| compound | space group | case | functional | remark | electron effective mass [m_e] | observed |
|---|---|---|---|---|---|---|
| Pb₃Zn₃SSe₅ | P3m1, no. 156 | - | GGA-PBEsol | doubtful: the gap is so narrow that the bands may be inverted | 0.94 | - |
| ordered Mg₀.₅Zn₀.₅SnO₃ | Cm, no. 8 | - | PW91 | - | 0.25 | - |
| KAgTe | P4/nmm, no. 129 | - | RPBE | - | 0.16 | - |
| rhombohedral BaTiO₃ | - | under biaxial strain of -1.2% in the (0001) plane | GLLB-SC | - | 1.33 | BaTiO3 (P4mm): electron mass 6.5 m_e (n-type) |
| Mg₂Cd₃ZnTe₆ | C222, no. 21 | +1% strain applied along the [100] axis | r²SCAN | - | 0.14 | - |
| NaInTe₂ | I4/mcm, no. 140 | at 1 GPa | PBE+D3(BJ) | - | 0.20 | - |
| SrC2-II | C2/c | -3% uniaxial strain along [001], other dimensions held | LDA | - | 0.47 | - |
| ordered AlP₀.₅As₀.₂₅Sb₀.₂₅ | Pmm2, no. 25 | at 6 GPa | GGA-PBE | - | 0.26 | - |
| CdMn2ZnTe4 | R3m | +1.6% uniaxial strain along [11-20] | GGA-PBE | doubtful: the gap is so narrow that the bands may be inverted | 0.78 | - |
| MgZnSe2 | Pmn21 | - | GGA-PBEsol | - | 0.14 | - |
| Cs2LiLuCl6 | R-3m | - | rSCAN | - | 1.17 | - |
| PbZnSeTe | R3m, no. 160 | - | LDA | doubtful: the gap is so narrow that the bands may be inverted | 0.37 | - |
| ordered Al₀.₅InGa₀.₅O₃ | R3, no. 146 | - | vdW-DF2 | - | 0.22 | - |
| ReO3-type WO₃ | - | -2% strain applied along the [110] axis | r²SCAN | doubtful | 0.26 | unstrained WO3 (P21/c): electron mass 0.9 m_e (298 K, approximate value) |
| Ge5Si11 | Pm | +0.5% biaxial strain in the (001) plane | GLLB-SC | - | 0.27 | - |
| NaLaMoO₅ | P4/nmm, no. 129 | - | r²SCAN | - | 7.78 | - |